DFT (PBEsol) gives W3Ta5 (P2/m) (on the lattice of W3Mo5) a density of states within about 0.2 eV of the Fermi level of 0.728 states/eV per atom.
DFT (PBE) predicts that Hf3MoN2 (Amm2) (+2.4% strain applied along the [001] axis) has a density of states within about 0.2 eV of the Fermi level of 0.530 states/eV per atom, an energy relative to the unstrained cell of 8.297 meV/atom and a uniaxial stress, positive in tension of 7.582 GPa.